RhCo (P-6m2, hexagonal), (0001) plane strained biaxially by -2% | DFT-LDA | magnetization M: 0.9 Bohr magnetons per atom